Formula & Space group & Method & Absolute value of the nuclear quadrupole coupling constant of calcium [MHz] & Highest-frequency Ca NQR line [MHz] & Principal EFG component V$_{zz}$ at the Al site [×10²¹ V/m²] & (V$_{xx}$ − V$_{yy}$)/V$_{zz}$ at the Al site & Absolute value of the nuclear quadrupole coupling constant of aluminum [MHz] & Highest-frequency Al NQR line [MHz] \\
\hline
SrCaCu$_{4}$Al$_{2}$ & P$\bar{6}$m2 & r2SCAN & 3.21 & 0.687 & 3.87 & 0.00 & 13.7 & 4.11 \\